DFT results

a free-standing (100) film of 5 cation layers cut from cubic (Fm-3m) HfO2, bare, held to its symmetry / r²SCAN+rVV10 (remark: not checked against measurements; keeps its phase only while its symmetry is held) / surface stress along the cell's 5.04 Å edge (positive if tensile) 3.79 N/m / surface stress perpendicular to the cell's 5.04 Å edge (positive if tensile) 3.79 N/m / magnitude of the shear surface stress along the cell's 5.04 Å edge 6.55 N/m